Simulation summary

Crystal  Symmetry  Method  Result
CrV2S4  C2/m  r²SCAN  calculated energy band gap 0.00 eV
huntite-type YFe3(BO3)4  R32  r2SCAN+U  second-order elastic constant C11 343 GPa; second-order elastic constant C12 185 GPa; second-order elastic constant C13 109 GPa; second-order elastic constant C33 219 GPa; second-order elastic constant C44 50.1 GPa; second-order elastic constant C14 28.8 GPa